Calculated properties

## isolated neutral Tc–Re atom pair, lowest electronic state found, spin-unrestricted
scalar-relativistic ωB97M-V results
remark: unlike r2SCAN's
net number of unpaired spins at a separation of 0.6 Å: 2
net number of unpaired spins at a separation of 2 Å: 0.00